DFT results

compound, space group, system, method, remark, result, experimental value
TiMn2SiC2, P63/mmc, -, DFT-r2SCAN, -, magnetic moment 0.00 μB per atom, -
Y2Pt3Si, P63/mmc, -, DFT-r2SCAN, -, average volume per atom 20.5 A^3/atom, -
La2Tc3O9, Imma, -, DFT-HSE06, -, ΔHf -2.31 eV per atom, -
In2RuO5, C2/m, -, DFT-r2SCAN, -, ΔHf -1.51 eV per atom, -
WOCl2, C2/m, -, r²SCAN+U+rVV10, -, average volume per atom 19.8 A^3/atom, -
MoMn3AlAs4, C2/m, -, r²SCAN+rVV10, the magnetic order is undecided, largest local moment 3.73 μB; net magnetization 0.86 T; abs((N_↑ − N_↓)/(N_↑ + N_↓)) at EF 27 %; energy change from FM to the most stable non-FM ordering 0.5 meV per magnetic atom, -
CaV4O9, P4/n, -, r²SCAN+U, the magnetic order is undecided, magnetic moment 0.00 μB per atom, -
Ag4NiTe4, P-43m, -, r²SCAN+rVV10, -, ΔHf 0.02 eV per atom, -
LiAt, P63/mmc, -, r²SCAN+rVV10, -, theoretical direct gap Eg^dir 3.56 eV, -
La4Fe6O15, Cm, -, DFT-r2SCAN, -, magnetic moment 0.00 μB per atom, -
Mo4CH2, Pbam, -, DFT-PBEsol, -, ΔHf -0.17 eV per atom, -
CoSe2, Pnma, -, DFT-r2SCAN, the magnetic order is undecided, magnetic moment 0.05 μB per atom, -
SrHf2CoP4, P21/m, -, DFT-r2SCAN, -, average volume per atom 18.7 A^3/atom, -
In2V2Te5, P3m1, -, r²SCAN+rVV10, -, largest local moment 2.55 μB; net magnetization 0.00 T; abs((N_↑ − N_↓)/(N_↑ + N_↓)) at EF 30 %; energy change from FM to the most stable non-FM ordering -67 meV per magnetic atom, -
Zr3V2CrAs3, I4/mmm, (1 1 4)-oriented surface, DFT-PBEsol, -, surface formation energy 1.74 J m-2, -
Sc4N, P4/mmm, -, DFT-r2SCAN, -, ρ 3.34 g/cm³; E_compound − E_competing phases 133 meV atom⁻¹; cohesive energy Ec 4.93 eV per atom; DOS(EF) 0.67 per eV per atom, -
Mo4Te3, Cccm, -, r²SCAN+rVV10, -, ρ 7.89 g/cm³; E_compound − E_competing phases 225 meV atom⁻¹; cohesive energy Ec 4.50 eV per atom; DOS(EF) 0.56 per eV per atom, -
CrCoSi, Pnma, -, DFT-r2SCAN, -, magnetic moment 0.00 μB per atom, -
CuFe2GeC2O4F12, C2/c, (1 0 0)-oriented surface, r²SCAN+U+rVV10, -, ionization potential (IP) 8.84 eV, -
Y2Cu2MgS5, C2/c, -, r²SCAN+rVV10, -, average volume per atom 18.5 A^3/atom, -
YFe3Co2, P6/mmm, -, DFT-r2SCAN, -, magnetic moment 1.80 μB per atom, -
Ru2Ag3As5, P-1, -, r²SCAN+rVV10, -, magnetic moment 0.00 μB per atom, -
Mo5N6, P63/mcm, -, DFT-r2SCAN, -, ρ 8.17 g/cm³; cohesive energy Ec 5.77 eV per atom; DOS(EF) 0.083 per eV per atom, -
YMn4C4, I4/m, (3 1 0)-oriented surface, DFT-r2SCAN, -, surface formation energy 1.99 J m-2, -
YFeIr, P4122, -, DFT-r2SCAN, -, average volume per atom 17.3 A^3/atom, -
ordered Rb0.25K0.75Si, P-43n, (1 0 0)-oriented surface, DFT-r2SCAN, -, surface formation energy 0.30 J m-2, -
Ti5Mn4, I4/mmm, -, DFT-r2SCAN, -, bulk modulus B 83 GPa, -
CrRu4Ga3, I4/mmm, -, DFT-r2SCAN, -, ΔHf -0.28 eV per atom, -
Co2N, Pn-3m, -, DFT-r2SCAN, -, bulk modulus B 133 GPa, -
SiO2, Cmc21, (1 1 1)-oriented surface, r²SCAN+rVV10, may be polar, surface formation energy 1.66 J m-2, "SiO2 (amorphous): mean surface energy 0.259 J/m² (296 K, surface in air, HF solution calorimetry)"
Ni3MoO6, C2, -, r²SCAN+U, -, magnetic moment 0.00 μB per atom, -
NiInGe, Cmce, -, DFT-r2SCAN, -, ΔHf -0.15 eV per atom, -